First-principles data

rev-vdW-DF2 predicts that the band of the N-H stretch of weakly hydrogen-bonded NH bonded to two Si (one mode per cell) at the reacting site after the step Ru(dmbd)(CO)3 → Ru(dmbd)(CO)2* + CO (dmbd = 2,3-dimethylbutadiene) on (0001)-oriented β-Si<sub>3</sub>N<sub>4</sub> with 6.0 NH<sub>2</sub> and 6.0 NH surface species per nm² (1.5 nm² cell) (remark: the product may have lower forms) has an average bond length for the stretching mode of 1.027 angstrom.
TASK on r²SCAN geometries gives BAs (space group F-43m) doped with Te to 2.3×10²¹ cm⁻³ (6.25% substitution of As) (periodic array of neutral dopants, at the undoped r2SCAN lattice, no spin-orbit coupling) (remark: not checked against measurements) a n/N<sub>D</sub> of 1.
r²SCAN-D4//ωB97X-D3(BJ) predicts that the gas-phase ligand exchange PtH2(CH3)Cp + BH3 → PtH3Cp + BH2CH3 (remark: not checked against measurements; a lower saddle may exist; part of the path wasn't followed, so the barrier may be higher) has a singlet TS enthalpy at 298 K with respect to the isolated reactants of 45.7 kJ/mol.
ωB97M(2) with measured sublimation enthalpies and rev-vdW-DF2's formation energy of the solid predicts that the reaction 5 TaF5(g) + 10.16 SiHCl3(g) + 11.97 H2(g) → Ta5Si3(s) + 60/17 SiF4(g) + 3.627 SiHF3(g) + 518/17 HCl(g) (remark: the same calculation in ωB97M-V missed its lab check) has a ΔH(298 K) of reaction of 11.68 eV.
PBEsol + non-self-consistent spin-orbit coupling on rescaled r²SCAN geometries gives a freestanding [2-1-10]-oriented nanowire, 0.58 nm in diameter, of trigonal Al<sub>3</sub>Pd<sub>2</sub> (No. 164) (7 atoms per repeat, as Al4Pd3, 300 K, current along the wire) (remark: not checked against measurements) a Sharvin conductance at a Fermi-level offset of -0.2 eV of 2.67 G₀, a Sharvin conductance at a Fermi-level offset of -0.1 eV of 4.55 G₀, a Sharvin conductance at a Fermi-level offset of +0.1 eV of 3.30 G₀ and a Sharvin conductance at a Fermi-level offset of +0.2 eV of 3.68 G₀.
HSE06 on r²SCAN geometries gives a Zn atom (bonded to 5 O at 1.90 to 2.33 Å) in amorphous In-Ga-Zn-O (In:Ga:Zn = 1:4:1) (defect-free, quenched sample 8) (remark: such values missed their lab check; a learned potential made the glass) a ⁶⁷Zn quadrupolar coupling constant C_Q of 40.1 MHz.
r²SCAN predicts that a single S atom inserted into amorphous Ti<sub>35</sub>Al<sub>15</sub>N<sub>50</sub> (in one cell, at the highest saddle of the easiest endless path, with nearby atoms Ti 2.33, Ti 2.41, Ti 2.43, Ti 2.60, N 2.61, N 2.66, Ti 2.96 Å away, without zero-point energy) (remark: not checked against measurements; the glass itself settled at a saddle, which makes this unsure; for H in metallic glasses such barriers are mostly above the measured ones; a learned potential made the glass) has an E<sub>a</sub> per atom for permeation from triplet S<sub>2</sub>(g) of 1.68 eV.
DD-r²SCAN predicts that S on Ge's site next to a vacancy of Ge in diamond-cubic Ge (Fd-3m) (net spin 0 μB at charge 0 and 1 μB at charge -1) (remark: the spin is unsure; depends on the cell's size; such barriers missed their lab check, and real ones can be far lower) has a nonradiative electron capture barrier in the Marcus approximation, charge state 0 before capture of 1.23 eV and a Marcus activation energy for hole capture by the defect in charge state -1 of 0.21 eV.
LDA gives a parallel bilayer of boron phosphide sliding from Ab Bc to Ab Ca stacking (sites lettered from the bottom, anions in capitals) (remark: not checked against measurements) a shear domain-wall energy per unit length in the FK model of 0.826 eV/nm, a tensile DW energy (FK model) of 1.385 eV/nm and a tensile DW width (FK model) of 7.53 nm.
PBEsol on HSE06 geometries gives the Ge<sub>Al</sub>-Hf<sub>Al</sub> associate in AlN (charge -1, spin 1/2, about Cs symmetry, nucleus: Al with 4 N at 1.86 to 1.90 Å, 3.33 Å from the atom with the most spin, mean of 2 alike) a spin-up minus spin-down electron count in the atom's Voronoi cell of 0.008 electrons.
optB88-vdW//rev-vdW-DF2 gives Ru(CO)<sub>5</sub>* dissociation into Ru(CO)<sub>4</sub>* and CO* on Ru(0001) with 7.5 preadsorbed NH per nm² (1.59 nm² cell) (remark: the same calculation in rev-vdW-DF2 missed its lab check on clean surfaces' barriers; the layer has a lower arrangement that the search missed; any barrier to entering the layer is left out) an E<sub>TS</sub> relative to the gas-phase reactant of -4.14 eV.
r²SCAN gives Fe_B substitutional defect at a 90° Shockley partial with B core in cubic BAs (No. 216) (Burgers vector 1/6⟨112⟩, line along ⟨110⟩, glide plane (111), core structure: glide set, with the double-period reconstruction, one defect per 13.5 Å of line) (remark: not checked against measurements) a charge transition level ε(+1/0) at the dislocation core, relative to the bulk VBM of 0.33 eV, a bulk defect level (+1/0) above E<sub>v</sub> of 0.34 eV, a bulk defect level (0/-1) above E<sub>v</sub> of 0.47 eV and a bulk defect level (-1/-2) above E<sub>v</sub> of 1.37 eV.
r²SCAN+rVV10 predicts that a Cl atom (bonded to W, and to Ir of the surface; one of 4 alike) of intact adsorbed WCl6 on bare (111)-oriented iridium surface (coverage 0.98 per nm²) (remark: at best metastable, as a reacted form is lower) has a bonded Cl–W distance of 2.60 angstrom, a Cl(adsorbate)-Ir(surface) bond distance of 2.35 angstrom and a height relative to the topmost heavy atom of the surface before adsorption of 2.4 angstrom.
r²SCAN predicts that hexagonal ZnO (No. 186) (wurtzite structure, in biaxial tension in (10-10), equal strains in the plane, free along its normal) has a lowest vibrational frequency of a small supercell biaxially strained by 8% (rigid translations removed, imaginary shown as negative) of 2.09 THz and a lowest vibrational frequency of a small supercell biaxially strained by 12% (rigid translations removed, imaginary shown as negative) of 2.11 THz.
rev-vdW-DF2 predicts that Al(CH<sub>3</sub>)<sub>3</sub>(a) → Al(CH<sub>3</sub>)<sub>2</sub>(a) + CH<sub>3</sub>(a) on Al-terminated Al<sub>3</sub>Ti(110) with 3.6 adsorbed CH<sub>3</sub>CH(CH<sub>3</sub>)O per nm² (1.4 nm² cell) (remark: the saddle has no imaginary mode on a rigid slab; the layer rearranges into a higher form than its reference, and a lower one may exist) has an Al-C bond length in the transition state (breaking bond) of 2.10 angstrom, a Bader charge on the adsorbate in the transition state (net) of -0.41 e and a ΔZPE‡ (forward) of 0.04 eV.
RPBE at r²SCAN's lattice gives the P<sub>Si</sub>-H<sub>i</sub> associate in tetragonal ZrSiO<sub>4</sub> (No. 141) (charge -2, C1 symmetry) (remark: the structure may be metastable in r2SCAN) a d(H–P) at the defect of 1.406 angstrom.